DFT results

Ag16Sn7TaTe8S16 (P1, triclinic)
functional: r2SCAN+rVV10
total magnetic moment per atom: 0.00 Bohr magnetons per atom

GaGeO3 (P-31m, trigonal)
functional: HSE06 with spin-orbit coupling where it matters, at 300 K
density of states effective mass for electrons mde with the HSE06 hybrid functional: 0.30 m_0

B2 TiCo (Pm-3m, cubic)
functional: r2SCAN
D_calc: 6.65 g cm⁻³
formation energy with respect to competing phases: -78 meV/atom
energy of cohesion: 5.11 eV/atom
N(EF): 0.58 per eV per atom

ordered Mg0.75Cd0.25Te(001) slab (P-4m2, tetragonal)
functional: the study of adsorption in HSE06+D4 (starting from r2SCAN+rVV10's structures)
O adsorption energy (HSE06+D4): 1.65 eV
S adsorption energy (HSE06+D4): 0.45 eV
ΔE_O* − ΔE_S* at the HSE06-D4 level: 1.197 eV

In4SnTe7 (Pmn2_1, orthorhombic)
functional: r2SCAN+rVV10
mean atomic volume: 37.9 Å3/atom

chalcopyrite copper gallium ditelluride (I-42d, tetragonal)
functional: r2SCAN+rVV10
lowest E_f (antisite pair): 0.82 eV

minrecordite CaZn(CO3)2
functional: r2SCAN+U
mean atomic volume: 10.7 Å3/atom

Nb5Te4 (I4/m)
functional: r2SCAN+rVV10
surface energy γ of the lowest-energy face in its most stable termination: 0.39 J/m²

Ag2HgSnTe2S2 (C2, monoclinic)
functional: HSE06
p-type Fermi surface complexity factor calculated with the HSE06 hybrid functional: 0.9
minimum effective mass of holes over all directions at the HSE06 level: 0.32 m_0
mh* in the heaviest direction (HSE06): 0.95 m_0
minimum vertical separation between the two highest valence bands near the VBM (HSE06): 0.12 eV
assured hole Fermi surface complexity factor (HSE06): 0.9
assured hole DOS mass mdh calculated with the HSE06 hybrid functional: 0.48 m_0

Hf2Zr2Al3 (P6/mmm)
functional: r2SCAN
bulk modulus B: 116 GPa

berndtite (tin(IV) sulfide) (P-3m1, trigonal), hydrogen at an interstitial site
functional: the study of a defect in DD-RSH-CAM (with r2SCAN+rVV10's lattice and size correction)
defect acceptor level above the VBM (DD-RSH-CAM): 2.47 eV
DD-RSH-CAM depth of the defect's deepest level from the nearer band edge: 0.34 eV
Hi donor transition level below the CBM, calculated with DD-RSH-CAM: 0.34 eV
H⁺ interstitial formation energy for EF at the top of the valence band (DD-RSH-CAM, chemical potential set by H2 gas): -0.68 eV

YTaGe (P4/nmm)
functional: LDA
total magnetic moment per atom: 0.11 Bohr magnetons per atom

Ca8Y7Bi8InSe32 (C2/m, monoclinic)
functional: HSEsol
mean atomic volume: 27.8 Å3/atom

Ga2Sb2Te5 (P-3m1)
functional: LDA
total magnetic moment per atom: 0.00 Bohr magnetons per atom

BaMgO2(01-15) slab (R-3m, rhombohedral)
functional: r2SCAN
surface energy σ: 0.17 J/m²

Ca3Au2Bi2 (Cmmm, orthorhombic)
functional: HSE06
calculated Eg: 0.00 eV

BaMg2(PO4)2 (I4_1/acd, tetragonal)
functional: r2SCAN+U
mean atomic volume: 11.4 Å3/atom

Zn8CrTa7O28 (P1, triclinic)
functional: r2SCAN
D_calc: 7.03 g cm⁻³
formation energy with respect to competing phases: 25 meV/atom
energy of cohesion: 5.89 eV/atom

ordered Ge0.25Si0.75 (P-4m2, tetragonal)
functional: r2SCAN+rVV10
total magnetic moment per atom: 0.00 Bohr magnetons per atom

MgCo7Si16 (Fm-3m, cubic)
functional: r2SCAN
heat of formation: -0.25 eV/atom

zinc aluminum telluride (ZnAl2Te4) (I-4, tetragonal)
functional: HSE06
calculated direct band gap: 2.56 eV

SnV4O12 (C2/c)
functional: r2SCAN
shear modulus μ: 43 GPa
elastic modulus (E): 105 GPa

Zn17W18TcN36 (Cm, monoclinic)
functional: r2SCAN
bulk modulus B: 284 GPa

Sc2SiS (I4_1/amd, tetragonal)
functional: r2SCAN
mean atomic volume: 19.2 Å3/atom

SrLaAl (P63/mmc), (11-24) surface
functional: r2SCAN
electron work function: 2.74 eV

La3PtSn3(001) slab (Pmmn, orthorhombic)
functional: r2SCAN
surface energy σ: 0.53 J/m²

CuZn2GaTe4 (I-42m, tetragonal)
functional: QSGW with the vertex
vertex-corrected QSGW band gap: 2.01 eV
Eg^dir (QSGW + vertex): 2.01 eV

ScInSe2 (R-3m, rhombohedral)
functional: G0W0 with spin-orbit coupling
calculated Eg: 0.88 eV

Pr3TaO4I6 (P63/m)
functional: HSE06
remark: 4f levels left out
calculated direct band gap: 2.72 eV

D022 VNi3(111) slab, spin-unpolarized
functional: r2SCAN
electron work function: 4.62 eV

Sc4O4Se3 (Amm2, orthorhombic)
functional: r2SCAN+rVV10
electron density-of-states effective mass: 1.24 m_0
hole density-of-states effective mass: 0.66 m_0
smallest splitting between the lowest and next conduction bands near the conduction band minimum: 0.87 eV
m*e along the lightest axis: 0.07 m_0
maximum directional electron effective mass: 11.78 m_0
splitting between the spin-up and spin-down conduction band minima: 0.00 eV

quadruple perovskite LaCu3Cr4O12
functional: r2SCAN+U
bulk modulus B: 223 GPa